Within HSE06 hybrid DFT, the C_{O}–C_{O} complex in β-Ga2O3 in C2/m, #12 (charge +1, spin 1/2, on the O site with 3 Ga at a mean 1.91 Å and the O site with 3 Ga at a mean 1.91 Å, about Ci symmetry, nucleus: Ga with 5 O at 1.94 to 2.11 Å and 1 C at 2.13 Å, 2.13 Å from the atom with the most spin, mean of 2 alike) is found to have a CQ(⁶⁹Ga) of -7.91 MHz, an EFG asymmetry parameter η of 0.50, a site spin magnetisation (Voronoi-cell integration) of 0.073 electrons, a s-orbital spin population in the atom's PAW sphere of 0.032 electrons, a p-projected spin magnetization within the atom's PAW sphere of 0.035 electrons and a Nd↑ − Nd↓ in the atom's PAW sphere of 0.011 electrons. Sn on Ga's site next to a vacancy of Ga in wurtzite GaN in P63mc (charge +1, spin 3/2, about Cs symmetry, nucleus: Ga with 4 N at 1.92 to 1.95 Å, 3.91 Å from the atom with the most spin, mean of 2 alike) was studied in r2SCAN on HSE06 geometries (remark: the ground state is unsure), where its CQ(⁶⁹Ga) equals -13.7 MHz and its site spin magnetisation (Voronoi-cell integration) equals -0.006 electrons.